Within HSE06, CoF3 (space group C222) is found to have a sizes of the largest moments within atomic spheres (Co) of 3.18 μB. When CoF3 (rhombohedral VF3 type, R-3c) is measured, the ordered moment is 4.4 μB (for Co, neutron diffraction).